Calculated properties

Crystal & Space group & Case & Theory & γ$_{surf}$ [J m-2] \\
\hline
RuK$_2$Cl$_4$Br$_2$ & I4/mmm, no. 139 & (100) facet, 10.4 Å slab & PBEsol & 0.1 \\